First-principles data

DFT (PBE) gives Ga2Mg2O5 (space group #11) an average distance from the Ga site to its 3 nearest neighbors of 1.867 Å.

DFT (PBEsol) gives GaB5N3As3 (space group #8) an average distance from the Ga site to its 3 nearest neighbors of 2.100 Å.